First-principles data

Q: What does PBEsol at r2SCAN's lattice give for the Se_Si-F_i associate in diamond cubic silicon [Fd-3m, No. 227] (net charge 0, C1 with pseudo-Cs symmetry)?
A: The F-Si bond distance at the defect in the 64-site cell with one k-point is 1.639 Å.

Q: What does r2SCAN+rVV10 give for an F atom (bonded to Si of the surface; one of 3 alike) of reacted SF6 (split into F3S (on Co) and 3 × F (on Si)) on clean CoSi2(111) with the surface stacking sequence Si/Co/Si (adsorbed at an areal density of 0.91/nm²) (remark: other products may be lower)?
A: The d(F–Si_surf) is 1.62 Å and the vertical distance above the highest heavy atom of the adsorbate-free surface is 1.7 Å.

Q: What does r2SCAN+rVV10 give for an F atom (bonded to Si of the surface) of reacted atomic F (bonded to the surface, from which CH3 came loose) on CH3-terminated amorphous SiO2 (4.1 Si-CH3 nm⁻²) (adsorbed at an areal density of 0.69/nm²) (remark: one small patch, and a learned potential made the glass; other products may be lower)?
A: The d(F–Si_surf) is 1.58 Å and the vertical distance above the highest heavy atom of the adsorbate-free surface is -0.5 Å.

Q: What does r2SCAN+rVV10 give for an F atom (bonded to Si of the surface) of reacted NF3 (split into N2 (with N from the slab, with no bond to the surface), 2 × F (on Si) and HF (with H from the slab, with no bond to the surface)) on a-Si3N4 with 4.3 NH2 sites and 4.3 NH sites per nm² of surface (adsorbed at an areal density of 0.86/nm²) (remark: one small patch, and a learned potential made the glass; the surface is metastable, as it has a lower form; other products may be lower)?
A: The d(F–Si_surf) is 1.61 Å and the vertical distance above the highest heavy atom of the adsorbate-free surface is -0.8 Å.

Task: estimate the HSE06 at r2SCAN's lattice result for the F_C-Ge_Si associate in 4H-silicon carbide (4H structure, net charge +3, Cs-symmetric geometry).
Answer: minimum F-Si bond distance at the defect site 1.867 Å

Task: estimate the r2SCAN+rVV10 result for an F atom (bonded to Si, and to Mo of the surface; one of 3 alike) of intact adsorbed SiF4 on bare Mo(110) (coverage 0.89 per nm²) (remark: at best metastable, as a reacted form is lower).
Answer: F-Si bond distance 1.73 Å, d(F–Mo_surf) 2.19 Å and vertical distance above the highest heavy atom of the adsorbate-free surface 2.2 Å

Q: What does r2SCAN+rVV10 give for an F atom (bonded to Si of the surface) of reacted SiMe3F (split into C3H9Si (on Si) and F (on Si)) on clean (010)-oriented NiSi surface (Pnma convention, b shorter than a and c) (adsorbed at an areal density of 0.89/nm²) (remark: the thin slab distorts; the surface is metastable, as it has a lower form; other products may be lower)?
A: The d(F–Si_surf) is 1.62 Å and the vertical distance above the highest heavy atom of the adsorbate-free surface is 1.5 Å.

Q: What does r2SCAN+rVV10 give for an F atom (in F3Si; bonded to Si; one of 2 alike) of reacted SiF4 (split into F3Si (on Hf and O) and F (on Hf)) on bare, unpassivated (-111) surface of the monoclinic polymorph of HfO2 (adsorbed at an areal density of 0.76/nm²) (remark: other products may be lower)?
A: The F-Si bond distance is 1.56 Å and the vertical distance above the highest heavy atom of the adsorbate-free surface is 2.4 Å.